First-principles data

Al at the Rh/β-Si₃N₄ coincidence phase boundary, (111) plane of Rh against (0001) plane of β-Si₃N₄ (one solute atom per 1.56 nm², with Si₃N₄ strained 2% and 2% to fit a 25:3 surface-cell match at 30° rotation) was studied in r2SCAN (remark: not checked against measurements; an idealized interface, with no sites tried inside the Si3N4; the fracture surfaces are metastable; the host has moments that may be an artifact; includes a transfer of charge that parted faces wouldn't have), where its ΔE_seg^s, bulk Rh substitutional site → Si₃N₄ fracture surface (negative if segregation is favored) equals 0.52 eV.

Within r2SCAN, Ag at the metal/ceramic-type coincidence boundary joining Rh(111) to the Si-terminated (111) face of 3C-SiC (one solute atom per 0.75 nm², with SiC strained 0.7% and 0.7% to fit a 4:3 surface-cell match at 30° rotation) (remark: not checked against measurements; an idealized interface, with no sites tried inside the SiC; the conductor would break within itself first) is found to have a solute segregation energy to the free Rh fracture surface relative to a substitutional site in bulk Rh (negative if bound) of -1.09 eV.